DFT results

When LaGe in Cmcm is calculated with GGA-PBEsol, the energy of formation is -0.89 eV/atom.

We ran r2SCAN meta-GGA on Al1 Ge2 In2 Rh1 Y3 in No. 40 and found that its energy of formation is -0.88 eV/atom.

When Bi2 U1 in No. 129 is calculated with rVV10 (remark: not the ground state; doubtful: it includes the strain energy of another functional's geometry), the energy of formation is 0.01 eV/atom. Experiment gives it a formation enthalpy of -102 kJ/mol, or -0.354 eV/atom (298 K).

When As4 Mo1 Ta1 in No. 10 is calculated with GGA-PBEsol, the energy of formation is -0.40 eV/atom.

When Br2 Cl4 K1 Mo1 Rb1 in No. 5 is calculated with DFT-LDA (remark: doubtful: it includes the strain energy of another functional's geometry), the energy of formation is -1.54 eV/atom.

When As2 Bi2 S7 Sn1 in No. 8 is calculated with DFT-LDA (remark: doubtful: it includes the strain energy of another functional's geometry), the energy of formation is -0.35 eV/atom.

When a nanosheet of Se2 Sn1 Zn1 in No. 186 (1 ML) is calculated with DFT-LDA (remark: doubtful: it includes the strain energy of another functional's geometry), the energy of formation is -0.33 eV/atom.

When Cu4 Pd1 Pt3 in No. 229 is calculated with GGA-PBEsol, the energy of formation is -0.10 eV/atom.